First-principles data

Crystal	Symmetry	System	Functional	Formation energy [eV/atom]
magnesium manganese nitride (MgMn2N2)	P4_2/nmc	-	r2SCAN	-0.57
calcium iron oxide (CaFe3O6)	R-3	-	r2SCAN+U	-1.86
lutetium zirconium arsenide (LuZrAs)	I4/mmm	-	r2SCAN	-1.05
lanthanum gold zinc germanide (LaAuZnGe)	Cmcm	spin polarization neglected	r2SCAN	-0.69
sodium bismuth iron oxide (NaBiFe2O5)	P4/mmm	-	r2SCAN+rVV10	-1.62
half-Heusler ZrRhBi	-	-	r2SCAN+rVV10	-0.84
Li5Fe3Si2O10	C2	-	r2SCAN+U	-2.27
lithium beryllium phosphate	Pna2_1	-	r2SCAN	-2.69
lithium magnesium vanadium fluoride (LiMgVF7)	C222_1	-	PBE+U	-3.32
lead tin fluoride (PbSnF8)	Cmmm	-	optB86b-vdW	-2.19
rubidium silver mercury telluride (RbAgHgTe2)	Pnma	-	r2SCAN+rVV10	-0.54
cesium sodium thallium bromide (Cs2NaTlBr6)	Fm-3m	-	r2SCAN+rVV10	-1.46
rubidium chromium molybdenum chloride (Rb2CrMoCl6)	C2/c	-	r2SCAN+U+rVV10	-1.64
HfRhGe	Pnma	-	r2SCAN	-0.94
HfW2B6	P63/mmc	-	r2SCAN	-0.56
Mn2SeS	Pmc21	-	HSE06	-1.14
LaRhAsO	P4/nmm	-	PBEsol	-2.01
KNbI6	R-3	-	r2SCAN+rVV10	-0.77
Be2ScF7	C2/c	-	PBE0	-3.72
rubidium lithium dysprosium bromide (Rb2LiDyBr6)	Fm-3m	-	PBE	-1.80
thorium titanium oxide (ThTiO4)	I4_1/a	-	HSE06	-3.60
sodium bismuth technetium oxide (NaBiTc2O6)	Pmc2_1	-	r2SCAN	-1.62
thallium copper fluoride (TlCuF3)	I4/mcm	-	r2SCAN+rVV10	-1.94
potassium pentafluoroaluminate	P4/mmm	-	r2SCAN	-3.54